Simulation summary

formula; space group; system; functional; result; observed
MgGeP2; P-4m2; -; r²SCAN; "density 3.00 g/cm³; formation energy with respect to competing phases 72 meV atom⁻¹; energy of cohesion 3.42 eV per atom"; MgGeP2 (sphalerite, F-43m): density 2.92 g/cm³ (298 K, X-ray)
Lu3In3SiF22; Fm-3m; compare: mixture; PBEsol against the same mixture relaxed again; PBEsol decomposition energy ΔE_decomp (compound minus competing-phase mixture) 20 meV atom⁻¹; -
OsRhIr6; Fm-3m; -; r²SCAN; magnetization M 0.00 μ_B/atom; -
NiCoO2; R-3m; -; HSE; V/N 9.3 Å^3/atom; -
Rb3(CN)2Br; P-3m1; -; HSE; computed bandgap 6.49 eV; -
Ba(N3)2; C2/m; -; r²SCAN; formation energy per atom -0.21 eV per atom; Ba(N3)2 (monoclinic, P21/m): formation enthalpy -22.3 kJ/mol (298 K)
Ga3Sb2As; Cmc21; -; r2SCAN+rVV10; computed bandgap 0.16 eV; -
Cs2CaGeCl6; Fm-3m; -; r2SCAN+rVV10; formation energy per atom -2.12 eV per atom; -
Ca3TlN; Pm-3m; -; r²SCAN; "phonon-limited resistivity at 300 K along the most conductive direction (r2SCAN) 33.14 micro-ohm cm; ratio of the largest to the smallest principal resistivity calculated with r2SCAN 1; phonon-limited electrical resistivity at 77 K from the Ziman formula 6.55 micro-ohm cm; r2SCAN relative temperature coefficient of the electron-phonon resistivity, d(ln ρ)/dT, at 300 K 0.35 % per K; τ_Drude (300 K, r2SCAN) 10.3 fs; Drude plasma frequency calculated with r2SCAN 3.78 eV"; -
MgZrS2; P4/mmm; wavelength: 633, thickness: 10; PBEsol, for the best-conducting or the mean polarisation; first plasmon energy Ep (best-conducting or mean polarisation) 2.90 eV; -
CaNiSi2; Cmcm; -; r2SCAN+rVV10, from the Fermi surface; directionally averaged Drude plasma energy 4.95 eV; -
CdSn2Br6; R-3m; -; r2SCAN+rVV10; "density 4.80 g/cm³; formation energy with respect to competing phases 48 meV atom⁻¹; energy of cohesion 2.76 eV per atom"; -
CaSiF6; R-3m; -; r²SCAN; magnetization M 0.00 μ_B/atom; -
Sr2N; R-3m; -; rev-vdW-DF2; V/N 28.9 Å^3/atom; -
CsAgO; Cmcm; -; GGA-PBEsol; "frequency of the lowest Γ-point optical mode -18 cm-1; frequency of the highest optical mode at q = 0 neglecting LO–TO splitting 518 cm-1"; -
silver tetrachloroaurate (AgAuCl4); C2/c; -; HSE06+D3; magnetization M 0.00 μ_B/atom; -